DFT (PBEsol) predicts that Ca1 Cl6 Ge1 Na2 (R3) (pressure: 2 GPa) has a static k value of 9.9. r2SCAN meta-GGA predicts that MgZnHgO3 (P2/m) has a static k value of 13.6. DFT (PBEsol) predicts that Be1 Cd5 Te6 (R3) (remark: doubtful) has a static k value of 11.2. In the lab, SiO2 (amorphous) shows a static permittivity of 3.9 (298 K). r2SCAN meta-GGA gives seifertite (silica) a static k value of 10.7. N12 predicts that Cd1 Mg2 O4 Zn1 (R-3m) has a static k value of 16.7. DFT (PBEsol) predicts that Ga1 In1 Na2 S4 (I-4) has a static k value of 8.3. r2SCAN+D3(BJ) gives H6 Li1 Na3 Rb2 (C2) a static k value of 10.2. DFT (PBEsol) gives orthorhombic barium disilicide (-3% axial strain along [010] at fixed cross-section) (remark: doubtful) a static k value of 20.6. DFT (PBEsol) gives As1 Ge1 Mg1 O8 Sb1 (Cm) a static k value of 11.7. r2SCAN meta-GGA predicts that C1 Lu2 N2 O2 (P-3m1) has a static k value of 11.2. r2SCAN meta-GGA predicts that Ga1 O4 Sc1 Zn1 (R3m) has a static k value of 14.5. r2SCAN meta-GGA predicts that Cl1 H1 K2 O1 (P21/m) has a static k value of 5.8. r2SCAN+D3(BJ) gives K2SrSnS4 (I-42m) (-1.5% biaxial strain in the (001) plane) a static k value of 8.8. r2SCAN meta-GGA predicts that Ga3 In1 P4 (P3m1) ((10-10) in-plane biaxial strain of -2.4%) (remark: doubtful) has a static k value of 11.2. In the lab, KNbO3 (perovskite, Amm2) shows a static permittivity of 700 (298 K). r2SCAN+D3(BJ)-ATM gives rhombohedral perovskite potassium niobate a static k value of 36.7. DFT (PBEsol) gives Ba6 Mo1 O12 W1 (R-3) a static k value of 18.6. r2SCAN meta-GGA predicts that Ga1 In1 Li2 Se4 (I-4) (+3% axial strain along [001] at fixed cross-section) has a static k value of 8.4. r2SCAN meta-GGA predicts that Mg1 Mo1 N2 (P63/mmc) (+2% axial strain along [0001] at fixed cross-section) has a static k value of 15.6. r2SCAN meta-GGA predicts that AgAlGeS4 (I-4) has a static k value of 8.1. DFT (PBEsol) gives Be2ZnCdTe4 (Pm) a static k value of 10.4. As measured, AgInTe2 (I-42d) has a static permittivity of 8.1 (300 K, E perpendicular to [111]). r2SCAN meta-GGA predicts that silver indium telluride (AgInTe2) (I-42m) has a static k value of 11.3. DFT (PBEsol) predicts that Cd1 S1 Se1 Zn1 (P3m1) (remark: doubtful) has a static k value of 9.9. DFT (PBEsol) gives Ga2 S1 Se1 Te2 Zn1 (P1) ((100) in-plane biaxial strain of -3%) (remark: doubtful) a static k value of 12.4. r2SCAN meta-GGA predicts that As1 Au1 Cs2 (Cmcm) ((001) in-plane biaxial strain of +1.5%) (remark: doubtful) has a static k value of 12.5. DFT (PBEsol) predicts that Mg3 Se1 Te3 Zn1 (Pmm2) has a static k value of 8.9. DFT (PBEsol) predicts that tetragonal YNbO4 (I41/a) (+1.5% uniaxial strain along [001]) has a static k value of 20.3. DFT (PBEsol) predicts that ZrMo2O8 (C2/c) (+2% uniaxial strain along [100]) has a static k value of 14.4. r2SCAN+D3(BJ) gives Ag1 Cs1 O2 (C2/c) (lattice fixed to that of RbAgO2) a static k value of 6.2. r2SCAN meta-GGA predicts that HfGeO4 (I41/a) (+1.2% uniaxial strain along [100]) has a static k value of 16.3. When BaNb2O6 (hexagonal) is measured, the static permittivity is 42 (ceramic, at microwave frequency). DFT (PBEsol) predicts that BaNb2O6 (C2/m) has a static k value of 17.2. DFT (PBEsol) predicts that Au1 Br1 Cl1 I1 Na4 (P2/m) (under uniaxial strain of +1.6% in the [001] direction) has a static k value of 7.9. Experimentally, unstrained Nb2O5 (amorphous) has a static permittivity of 40. DFT (PBEsol) predicts that R-niobium pentoxide (C2/m) (under uniaxial strain of -2% in the [010] direction) has a static k value of 21.4.